Formula	Space group	Functional	Remark	Formation energy [eV per atom]
Ge₃PtSe₄Te₄	Cm	LDA	doubtful: it includes the strain energy of another functional's geometry	-0.11
Ge₃MoPd₃Ti₂	Amm2	LDA	-	-0.57
AgY₂	P4/mmm	HSE06	doubtful: it includes the strain energy of another functional's geometry	-0.21
Ga5PAsSb3	Imm2	PBEsol	-	-0.17
ordered Ba₀.₅Sr₀.₅Te	R3̄m	PBEsol	-	-1.76
Cd₃Hg₃Se₂Te₄	C222	PBEsol	-	-0.29
LuNi₂P₂	P3̄m1	r²SCAN	-	-1.00
ordered CdS₀.₂Se₀.₈	R3m	LDA	-	-0.55
half-Heusler GeIrTa	-	RPA@r²SCAN	-	-0.63
AgHg2GaSeS3	Cm	HSE06	-	-0.44
AgGa₂Pd₂	P3̄m1	LDA	-	-0.36
Au₂BBaP	I4mm	r²SCAN	-	-0.36
AgHfZn	P4/nmm	HSE06	doubtful: it includes the strain energy of another functional's geometry	-0.10
ordered Ti₀.₅Zr₀.₅Zn	P4/mmm	r²SCAN+SOC	-	-0.28
In₂LuN₅Sc₂	Imm2	rev-vdW-DF2	doubtful: it includes the strain energy of another functional's geometry	-1.15
ordered Ta₀.₅Nb₀.₅W	C2/m	SevenNet-l3i5 (machine-learned potential)	-	-0.07